LDA gives C15 ZrZn2 (Fd-3m) a magnetization M of 0.12 Bohr magnetons per atom. Measurements on it find a saturation moment per atom of 0.0567 μB. HSE06 gives aluminium antimonide (AlSb) (F-43m) a calculated smallest direct gap of 2.26 eV. Experiment gives it a smallest direct gap of 2.4 eV (zincblende).